Calculated properties

Q: What does DFT (PBEsol) give for Ni<sub>8</sub>Co<sub>2</sub>FeMn (space group Fmm2)?
A: The mixing energy relative to FeCoNi<sub>4</sub> and MnCoNi<sub>4</sub> in the Pmm2 structure is -0.493 meV/atom, the Poisson's ratio (Hill) is 0.283, the polycrystalline P-wave velocity is 6.230 km s⁻¹, the transverse wave speed c<sub>T</sub> in a polycrystalline solid is 3.426 km s⁻¹ and the Debye temperature Θ<sub>D</sub> from the average sound velocity is 517.9 K.